Calculated properties

* Mo2RuRh3Si2 (space group No. 107): LAK DOS within ~0.2 eV of EF 0.443 states/eV per atom
* tetragonal molybdenum monoboride: rSCAN DOS within ~0.2 eV of EF 0.314 states/eV per atom